Calculated properties

With HISS, we obtain for In6AlAs6Sb (space group R3m) a computed VBM–CBM gap of 0.2 eV.